P212121 KAs(001) on P21/c TaON(11-1) by r²SCAN+rVV10 -> work of separation 0.500 J m⁻², shortest film–substrate distance 2.67 Å, interface dipole barrier -2.23 eV